Calculated properties

crystal, system, theory, remark, quadrupole coupling constant C_Q of ¹¹⁵In [MHz]
low-density a-InGaZnO4 (ρ = 5.53 g/cm³), "In atom (bonded to 6 O at 2.12 to 2.24 Å), defect-free, quenched sample 3", LAK on r2SCAN geometries, "such values missed their lab check, which had only other elements; a learned potential made the glass", -118